{"formula": "LiBeP", "sg": "P4/nmm", "xc": "r2SCAN, of the electrons alone, at long wavelengths", "birefringence": 0.304, "refractive index": 2.740}
{"formula": "InNbO3", "sg": "I41md", "xc": "DFT (r2SCAN)", "formation energy [eV per atom]": -2.29}
{"formula": "Pt7Al", "sg": "P4/mmm, #123", "xc": "phonons alone in PBEsol, at 300 K", "mean free path of electrons at 300 K [nm]": 5.0}
{"formula": "CaScMg6B4", "sg": "P3m1, #156", "case": "wavelength: 700, thickness: 10", "xc": "DFT (r2SCAN)", "yellowness b*": 2, "chroma C*": 3, "share of sunlight that a flat surface absorbs [%]": 22, "transmittance of daylight through a film 10 nm thick [%]": 30, "width of the hyperbolic range of photon energy [eV]": 0.00, "contrast of the reflectance between polarisations at 700 nm [points]": 4}